First-principles data

| compound | method | remark | log10(kf/s⁻¹) at 200 °C | log10(kf/s⁻¹) at 300 °C | log10(kf/s⁻¹) at 400 °C | log10 of the reverse rate constant in s⁻¹ at 300 °C, per site at unit coverages |
|---|---|---|---|---|---|---|
| the reaction CH2OH* → CHOH* + H* on W(110) | harmonic transition-state theory on rev-vdW-DF2 | this method missed its lab check on barriers | 8.7 | 9.5 | 10.0 | 5.4 |